S at the Σ13 (431)[-111] symmetric tilt grain boundary in bcc Mo, interstitial, 3.95 solute atoms per nm²
functional: PBEsol + Landauer transport
remark: the same calculation in r2SCAN missed its lab check on pure metals' clean boundaries; may not be converged
excess specific resistance relative to the clean boundary: 0.155 fΩ m²
areal resistance: 0.926 fΩ m²
mean probability of electron backscattering at the interface: 53.1 %
Landauer conductance per unit cross-sectional area: 0.5741 ×10¹⁵ S/m²

P at the Σ3 (111)[1-10] symmetric tilt grain boundary (coherent twin) in fcc Cu, substituting for Cu, 3.01 solute atoms per nm²
functional: PBEsol + Landauer transport
remark: the same calculation in r2SCAN missed its lab check on pure metals' clean boundaries; the solute hardly binds there; the solute's site lies off the boundary plane; may not be converged
excess specific resistance relative to the clean boundary: 0.198 fΩ m²
areal resistance: 0.225 fΩ m²
mean probability of electron backscattering at the interface: 20.0 %
Landauer conductance per unit cross-sectional area: 0.8907 ×10¹⁵ S/m²